First-principles data

When an O atom (of a hydroxyl; neighbours Ga at 1.94 Å (which has 5 O), In at 2.18 Å (6 O), In at 2.54 Å (6 O); H at 1.022 Å; 1.02 Å from the defect) at interstitial H (charge +1; as a hydroxyl; nearest metals Ga at 2.4 Å, Ga at 2.5 Å, In at 2.5 Å, In at 2.6 Å and Ga at 3.1 Å) in amorphous indium-gallium oxide (1:1 In:Ga) (broadening width 1 eV, energies corrected to reproduce the experimental peak in ZnO) is calculated with r²SCAN with a full core hole (remark: not checked against measurements; a learned potential made the glass), the O K-edge XAS peak cross-section (1st of 2 peaks) is 0.96 Mb and the oxygen K-edge photoabsorption cross section at peak 2 of 2 is 1.27 Mb. We ran r²SCAN with half a core hole on an O atom (neighbours Ga at 1.90 Å (which has 4 O), Zn at 2.03 Å (4 O), Zn at 2.05 Å (4 O), In at 2.32 Å (5 O)) in amorphous 3:1:2 indium-gallium-zinc oxide (pristine, quenched model 3, 1 eV broadening, energies calibrated against the measured ZnO peak) (remark: not checked against measurements; a learned potential made the glass) and found that its O K-edge XAS peak cross-section (1st of 2 peaks) is 1.14 Mb and its oxygen K-edge photoabsorption cross section at peak 2 of 2 is 1.31 Mb. We ran LAK with a full core hole on r²SCAN geometries on an O atom (neighbours Ga at 1.89 Å (which has 5 O), In at 2.10 Å (5 O), In at 2.18 Å (6 O)) in amorphous 1:2:1 indium-gallium-zinc oxide (pristine, quenched model 2, 1 eV broadening, energies calibrated against the measured ZnO peak) (remark: not checked against measurements; a learned potential made the glass) and found that its O K-edge XAS peak cross-section (1st of 3 peaks) is 1.16 Mb, its oxygen K-edge photoabsorption cross section at peak 2 of 3 is 0.70 Mb and its σ_abs at the 3rd of 3 O K-edge peaks is 0.57 Mb. We ran LAK with a full core hole on r²SCAN geometries on an O atom (of a hydroxyl; neighbours In at 2.23 Å (which has 5 O), In at 2.26 Å (5 O), Zn at 2.37 Å (4 O); H at 0.966 Å; 0.97 Å from the defect) at interstitial H (charge +1; as a hydroxyl; nearest metals In at 2.7 Å, In at 2.8 Å, Zn at 2.9 Å, In at 3.2 Å and In at 3.6 Å) in amorphous InGaZnO4 of low density (4.75 g/cm³) (1 eV broadening, energy scale calibrated to ZnO's measured peak) (remark: not checked against measurements; a learned potential made the glass; includes a lasting rearrangement of the glass) and found that its O K-edge XAS peak cross-section (1st of 3 peaks) is 1.57 Mb, its oxygen K-edge photoabsorption cross section at peak 2 of 3 is 0.67 Mb and its σ_abs at the 3rd of 3 O K-edge peaks is 0.70 Mb. When an O atom (neighbours Ga at 1.90 Å (which has 4 O), Zn at 1.92 Å (4 O), Zn at 2.03 Å (4 O), Zn at 2.09 Å (5 O)) in amorphous 1:3:6 indium-gallium-zinc oxide (pristine, quenched model 3, 1 eV broadening, energies calibrated against the measured ZnO peak) is calculated with LAK with a full core hole on r²SCAN geometries (remark: not checked against measurements; a learned potential made the glass), the O K-edge XAS peak cross-section (1st of 3 peaks) is 1.00 Mb, the oxygen K-edge photoabsorption cross section at peak 2 of 3 is 0.82 Mb and the σ_abs at the 3rd of 3 O K-edge peaks is 0.74 Mb. We ran LAK with a full core hole on r²SCAN geometries on an O atom (neighbours In at 2.04 Å (which has 5 O), In at 2.07 Å (6 O), In at 2.14 Å (6 O), In at 2.45 Å (7 O)) in amorphous 10:1:1 indium-gallium-zinc oxide (defect-free quenched model 4 in its rearranged, lower-energy state, convolved with a 1 eV broadening function, energy axis calibrated on the observed ZnO peak) (remark: not checked against measurements; a learned potential made the glass) and found that its O K-edge XAS peak cross-section (1st of 3 peaks) is 1.00 Mb, its oxygen K-edge photoabsorption cross section at peak 2 of 3 is 0.86 Mb and its σ_abs at the 3rd of 3 O K-edge peaks is 0.35 Mb. When an O atom (neighbours Ga at 1.81 Å (which has 4 O), Zn at 2.04 Å (4 O), In at 2.13 Å (5 O)) in amorphous 1:1:2 indium-gallium-zinc oxide (pristine, quenched model 2, 1 eV broadening, energies calibrated against the measured ZnO peak) is calculated with r²SCAN with a full core hole (remark: not checked against measurements; a learned potential made the glass), the O K-edge XAS peak cross-section (1st of 3 peaks) is 0.83 Mb, the oxygen K-edge photoabsorption cross section at peak 2 of 3 is 0.91 Mb and the σ_abs at the 3rd of 3 O K-edge peaks is 0.40 Mb. We ran r²SCAN with a full core hole on an O atom (neighbours Zn at 1.91 Å (which has 4 O), In at 2.15 Å (5 O), In at 2.19 Å (6 O), In at 2.20 Å (6 O)) in amorphous indium-zinc oxide (1:1 In:Zn) (pristine, quenched model 3, 1 eV broadening, energies calibrated against the measured ZnO peak) (remark: not checked against measurements; a learned potential made the glass) and found that its O K-edge XAS peak cross-section (1st of 2 peaks) is 1.01 Mb and its oxygen K-edge photoabsorption cross section at peak 2 of 2 is 0.92 Mb.